Task: estimate the PBEsol on HSE06 geometries result for the O_{i}-O_{i} associate in α-Al2O3 (q = +2, S = 1, approximate C1 symmetry).
Answer: net spin on all the Al atoms 0.00 electrons and net spin on all the O atoms 2.00 electrons